Crystal	Space group	System	Theory	Average Se 3d5/2 binding energy in the initial-state approximation [eV]	Span of 3d5/2 core-level energies over all selenium sites without final-state effects [eV]
trigonal Ti(SeO$_{3}$)(SeO$_{4}$)	P3, no. 143	element: Se	r2SCAN, initial state alone	55.08	0.59